According to DFT-r2SCAN, NdGaO3 in Pnma has an E(VB) − E(VB−1) of 0.00 eV. At the DFT-r2SCAN level, CCaFFrO3 in P-62m, hexagonal shows an E(VB) − E(VB−1) of 0.67 eV. At the r²SCAN+rVV10 level, CsCu2I3 in Cmcm, orthorhombic shows an E(VB) − E(VB−1) of 0.36 eV. According to DFT-r2SCAN, rhombohedral BaBiO3 has an E(VB) − E(VB−1) of 1.43 eV. According to r²SCAN+rVV10, I8Na6Sr in Fm-3m, cubic has an E(VB) − E(VB−1) of 0.00 eV. At the DFT-r2SCAN level, Bi6MgO7(PO4)2 in C2 shows an E(VB) − E(VB−1) of 0.00 eV. At the r²SCAN+rVV10 level, CdKSe3Y in Cmcm, orthorhombic shows an E(VB) − E(VB−1) of 0.00 eV. At the DFT-r2SCAN level, F6K2SnZn in R-3, rhombohedral shows an E(VB) − E(VB−1) of 2.36 eV. According to r²SCAN+rVV10, CaCO3·H2O in P3_1, trigonal has an E(VB) − E(VB−1) of 0.00 eV. At the r²SCAN+rVV10 level, CaBiS2F in P4/nmm shows an E(VB) − E(VB−1) of 0.00 eV. According to DFT-r2SCAN, C2FrLaO6 in C2/c, monoclinic has an E(VB) − E(VB−1) of 0.09 eV. At the r²SCAN+U level, Ca3CoScO6 in R-3c shows an E(VB) − E(VB−1) of 0.21 eV.